Calculated properties

r2SCAN+SOC predicts that C$_8$H$_{10}$Cl$_2$O$_4$Pb$_2$ (No. 14) has a valence spin splitting of 0.00 meV, a valence spin splitting coefficient α of 0.00 eV Å, a conduction spin splitting of 0.00 meV and a conduction spin splitting coefficient α of 0.00 eV Å.

r2SCAN+SOC predicts that KRhSe$_2$O$_8$ (No. 148) has a valence spin splitting of 0.00 meV, a valence spin splitting coefficient α of 0.00 eV Å, a conduction spin splitting of 0.00 meV and a conduction spin splitting coefficient α of 0.00 eV Å.

r2SCAN+SOC gives C$_{12}$H$_{18}$N$_2$S$_4$ (No. 14) a valence spin splitting of 0.00 meV, a valence spin splitting coefficient α of 0.00 eV Å, a conduction spin splitting of 0.00 meV and a conduction spin splitting coefficient α of 0.00 eV Å.

r2SCAN+SOC gives ZrK$_2$Br$_2$Cl$_4$ (No. 12) a valence spin splitting of 0.00 meV, a valence spin splitting coefficient α of 0.00 eV Å, a conduction spin splitting of 0.00 meV and a conduction spin splitting coefficient α of 0.00 eV Å.

r2SCAN+SOC predicts that La3AsS5Br2 (Cc) has a valence spin splitting of 7 meV, a valence spin splitting coefficient α of 0.10 eV Å, a conduction spin splitting of 0.00 meV and a conduction spin splitting coefficient α of 0.08 eV Å.

r2SCAN+SOC predicts that Ce$_2$CaCs$_2$Se$_6$ (No. 12) has a valence spin splitting of 0.00 meV, a valence spin splitting coefficient α of 0.00 eV Å, a conduction spin splitting of 0.00 meV and a conduction spin splitting coefficient α of 0.00 eV Å.

r2SCAN+SOC predicts that YTlP$_2$S$_6$ (No. 4) has a valence spin splitting of 0.00 meV, a valence spin splitting coefficient α of 0.06 eV Å and a conduction spin splitting of 0.00 meV.

r2SCAN+SOC predicts that Cs$_2$SiSeS$_2$ (No. 12) has a valence spin splitting of 0.00 meV, a valence spin splitting coefficient α of 0.00 eV Å, a conduction spin splitting of 0.00 meV and a conduction spin splitting coefficient α of 0.00 eV Å.

r2SCAN+SOC predicts that InNa$_3$Cl$_6$ (No. 163) has a valence spin splitting of 0.00 meV, a valence spin splitting coefficient α of 0.00 eV Å, a conduction spin splitting of 0.00 meV and a conduction spin splitting coefficient α of 0.00 eV Å.

r2SCAN+SOC gives In2HfF6 (C2/m) a valence spin splitting of 0.00 meV, a valence spin splitting coefficient α of 0.00 eV Å, a conduction spin splitting of 0.00 meV and a conduction spin splitting coefficient α of 0.00 eV Å.

r2SCAN+SOC predicts that AuLaO$_2$ (No. 194) has a valence spin splitting of 0.00 meV, a valence spin splitting coefficient α of 0.00 eV Å, a conduction spin splitting of 0.00 meV and a conduction spin splitting coefficient α of 0.00 eV Å.

r2SCAN+SOC gives LiInGe2O6 (C2/c) a valence spin splitting of 0.00 meV, a valence spin splitting coefficient α of 0.00 eV Å, a conduction spin splitting of 0.00 meV and a conduction spin splitting coefficient α of 0.00 eV Å.